Computed values

Ru₂Rh₃CoAl₆ intermetallic [Fmmm] by DFT-r2SCAN -> unit-cell edge length a 5.918 Å, lattice constant b 5.920 Å, c-axis lattice parameter 17.69 Å
lanthanum copper tin antimonide (LaCu₂SnSb) [Cmme], Zn_Cu (5-fold site), 1 out of 12 by DFT-r2SCAN -> unit-cell edge length a 6.409 Å, lattice constant b 6.341 Å, c-axis lattice parameter 10.69 Å, average bond length at the dopant site (5 nearest neighbors) 2.699 Å, lattice volume change on a per-atom basis 0.966 %
reidite (ZrSiO₄), Br_O, 1 out of 16 by DFT-HSE06 -> unit-cell edge length a 4.864 Å, c-axis lattice parameter 10.71 Å, mean nearest-neighbor distance d_NN of the dopant site 2.418 Å, lattice volume change on a per-atom basis 8.007 %
BaSb₂B₂O₇ [R32] by DFT-HSE06 -> unit-cell edge length a 5.084 Å, c-axis lattice parameter 22.26 Å, D_calc 5.143 g/cm3, ⟨d_NN⟩ 1.666 Å, mean nearest-neighbour (NN) distance of antimony for a coordination number of 3 1.953 Å
ordered Sn₀.₃₁₂₅Ge₀.₃₇₅Si₀.₃₁₂₅ [P1] by DFT-r2SCAN -> unit-cell edge length a 4.146 Å, lattice constant b 7.207 Å, c-axis lattice parameter 14.23 Å
Ti₆Ir₇Al₁₆ intermetallic [Fm-3m], Au_Ir (site 1 of 2), 1 out of 7 by DFT-r2SCAN -> unit-cell edge length a 12.13 Å, average bond length at the dopant site (8 nearest neighbors) 2.595 Å, lattice volume change on a per-atom basis 1.188 %
hexagonal ZrO [P-62m], K substituting for Zr (6-fold site), 1 in 18 by DFT-r2SCAN -> unit-cell edge length a 5.345 Å, c-axis lattice parameter 3.173 Å, average bond length at the dopant site (6 nearest neighbors) 2.414 Å, lattice volume change on a per-atom basis 1.677 %
Pt₂Pd₉Ag intermetallic [P4/mmm] by DFT-r2SCAN -> unit-cell edge length a 3.920 Å, c-axis lattice parameter 11.81 Å
TiCo2Al [Imm2] by DFT-PBEsol -> unit-cell edge length a 3.105 Å, lattice constant b 3.780 Å, c-axis lattice parameter 8.230 Å, D_calc 6.625 g/cm3, ⟨d_NN⟩ 2.446 Å, shortest interatomic distance 2.446 Å
Cu2CdSiS4 [Pmn21], Bi substituting for Cd, 1 in 4 by DFT-r2SCAN -> unit-cell edge length a 7.732 Å, lattice constant b 6.421 Å, c-axis lattice parameter 6.281 Å, average bond length at the dopant site (4 nearest neighbors) 2.838 Å, lattice volume change on a per-atom basis 1.985 %
Ga₃NP₂ [Imm2] by DFT-r2SCAN -> unit-cell edge length a 3.633 Å, lattice constant b 10.95 Å, c-axis lattice parameter 5.094 Å
indium gallium aluminum arsenide (In₃GaAl₂As₆) [Pm], Zn_Al (site 2 of 2), 1 out of 4 by DFT-r2SCAN -> unit-cell edge length a 7.196 Å, lattice constant b 4.145 Å, c-axis lattice parameter 10.22 Å, average bond length at the dopant site (4 nearest neighbors) 2.461 Å, lattice volume change on a per-atom basis -0.233 %